DFT results

At the LDA level, the Ti4CP2N (11-20) surface in P-3m1 (4.7 Å slab) (remark: doubtful: it includes the strain energy of another functional's geometry) shows a surface energy of 2.68 J/m².